Computed values

M05 run on ordered Cd0.5Hg0.5S (R-3m) finished: calculated largest spacing between adjacent energy levels near the Fermi level = 2.607 eV, calculated energy gap between occupied and unoccupied states = 2.607 eV
PBEsol run on ZnSi2O5 (Cmcm) (remark: doubtful) finished: hole effective mass (harmonic mean over directions) = 3.210 m0